compound; symmetry; method; calculated smallest direct band-gap energy E_g,dir [eV]
Gd₂SBr₂; R3̄m; r²SCAN+rVV10; 0.59